Computed values

r²SCAN+U predicts that the titanium vanadium oxide TiVO4 (space group C2/m) has a formation energy of -2.9 eV/atom.
r2SCAN gives a random alloy of Mn0.75Co0.25Pt3 (space group Pm-3m) a formation energy of -0.4 eV/atom.
Experiment gives MoO2 (P21/c) a formation enthalpy of -587.9 kJ/mol (monoclinic, 298 K). r2SCAN predicts that monoclinic MoO2 (space group P21/c) has a formation energy of -2.1 eV/atom.
r2SCAN predicts that a statistically disordered mixed crystal of (Ta0.625V0.375)2O5 (space group C2/c) has a formation energy of -2.8 eV/atom.
r2SCAN gives a statistically disordered mixed crystal of CdSi(As0.625P0.375)2 (space group I-42d) a formation energy of -0.2 eV/atom.
r2SCAN predicts that a statistically disordered mixed crystal of Co2Fe0.5Hf0.5Al (space group Fm-3m) has a formation energy of -0.4 eV/atom.
r²SCAN+rVV10 predicts that the barium nickel phosphide Ba2NiP (space group Imm2) has a formation energy of -0.7 eV/atom.
r2SCAN predicts that a statistically disordered mixed crystal of Ca0.35Sr0.65MoO4 (space group I41/a) has a formation energy of -2.8 eV/atom.
r2SCAN gives a statistically disordered mixed crystal of YGe0.5Ga0.5 (space group Cmcm) a formation energy of -0.9 eV/atom.
r²SCAN+rVV10 gives TaMo4Se10 (space group P1) a formation energy of -0.8 eV/atom.
r²SCAN+U gives the zirconium vanadium oxide ZrVO4 (space group P2/c) a formation energy of -3.1 eV/atom.
r2SCAN predicts that a statistically disordered mixed crystal of CuB(S0.75Se0.25)2 (space group I-42d) has a formation energy of -0.4 eV/atom.
r²SCAN+U predicts that a statistically disordered mixed crystal of YV0.25Al0.75O3 (space group Pnma) has a formation energy of -3.6 eV/atom.
r2SCAN gives a statistically disordered mixed crystal of Ag0.9Cu0.1AlO2 (space group R-3m) a formation energy of -2.2 eV/atom.
r2SCAN predicts that Hf3BN2 (space group Immm) has a formation energy of -1.6 eV/atom.
r2SCAN predicts that a statistically disordered mixed crystal of IrAlSc (Sc fraction 0.267) (space group Pm-3m) has a formation energy of -1.1 eV/atom.
r²SCAN+rVV10 gives PtTe2Se2 (space group C2/m) a formation energy of -0.2 eV/atom.
r2SCAN gives a random alloy of ZnO0.923S0.077 (space group F-43m) a formation energy of -1.6 eV/atom.
r²SCAN+rVV10 predicts that C19H13BrO3S (space group P-1) has a formation energy of -0.1 eV/atom.
r²SCAN+rVV10 predicts that Ca5O6H2 (space group P-3m1) has a formation energy of -2.8 eV/atom.
r²SCAN+rVV10 predicts that a statistically disordered mixed crystal of (Bi0.9Sb0.1)2Te3 (space group R-3m) has a formation energy of -0.3 eV/atom.
r2SCAN predicts that a random alloy of Ga1.792Al0.208O3 (space group C2/m) has a formation energy of -2.2 eV/atom.
r²SCAN+rVV10 predicts that a statistically disordered mixed crystal of ZrSe2.25S0.75 (space group P21/m) has a formation energy of -1.3 eV/atom.
r²SCAN+rVV10 predicts that the tantalum nickel telluride TaNiTe5 (space group Cmcm) has a formation energy of -0.3 eV/atom.
r2SCAN gives a statistically disordered mixed crystal of Re0.25Hf0.75 (space group P63/mmc) (remark: The cell didn't keep the structure that is given, since the atoms of one kind of site moved 0.46 Å together, its atoms lie 0.47 Å (rms) from their sites and it was strained by 11%, so its values are those of a distorted form) a formation energy of -0.1 eV/atom.
r²SCAN+rVV10 gives the silver copper aluminum telluride AgCuAl2Te4 (space group I-4) a formation energy of -0.4 eV/atom.
r2SCAN gives CsBiF6 (space group R-3) a formation energy of -2.4 eV/atom.
Experimentally, ReBr3 (phase not stated) has a formation enthalpy of -167 kJ/mol, or -0.4327 eV/atom (298 K). r²SCAN+rVV10 gives ReBr3 (space group R-3m) a formation energy of -0.4 eV/atom.
r2SCAN predicts that a random alloy of Ir0.746Pd0.254 (space group Fm-3m) has a formation energy of 0.1 eV/atom.
r2SCAN gives a random alloy of Ir0.492Ag0.508 (space group Fm-3m) a formation energy of 0.4 eV/atom.
r2SCAN predicts that a statistically disordered mixed crystal of Zr0.625Ce0.375O2 (space group P42/nmc) has a formation energy of -3.7 eV/atom.
r²SCAN+U predicts that a statistically disordered mixed crystal of FeRhO3 (space group R-3c) has a formation energy of -1.3 eV/atom.